{"formula": "O5SbTa", "sg": "#107", "xc": "DFT-r2SCAN", "density ρ [g/cc]": 4.926, "average nearest-neighbor distance [angstrom]": 1.895, "lattice parameter a [angstrom]": 5.287, "cell length c [angstrom]": 9.228, "avg. NN distance at the Sb site (5 neighbors) [angstrom]": 1.912}